Calculated properties

hydroxylated (0001) surface of wurtzite ZnO with 5.6 bridging OH groups per nm², Zn atom (in C2H5OZn; bonded to O, and to 2 O of the surface) of the adsorbed product of the step O-ZnEt* + H2O2 → O-Zn(OEt)* + H2O (earlier: ZnEt2 binds at O-H and loses Et as C2H6), coverage = 0.92/nm2
functional: r2SCAN on r2SCAN+rVV10 geometries
remark: the slab has an unscreened polarization field; the product may have lower forms
Bader charge of Zn (ground state): 1.21 e
Bader charge of Zn (with the core hole, counting its charge): 1.79 e
adsorbate's gain of Bader electrons with the core hole (which overstates the charge transfer): 0.34